{"formula": "Si dangling bond (backed by two O and one Si) with added CH3 near the interface of SiO2 on Si(001) (model 2)", "case": "d_int = 0.9 Å (in a-SiO2, from interface #1)", "xc": "HISS", "remark": "one site in one model; the defect moves or rebonds away from this site; the site was built around H, so may be tight; a lower structure may be missing; its depth differs with its charge; not checked against measurements", "binding energy of CH3 (positive for bound) referenced to the free CH3 radical, EF at the valence-band maximum of Si [eV]": 1.51, "binding energy of CH3 relative to the free radical (positive = bound), Fermi energy at the Si gap centre [eV]": 2.21, "CH3-radical binding energy, positive if bound, Fermi level at the conduction-band bottom of Si [eV]": 2.91}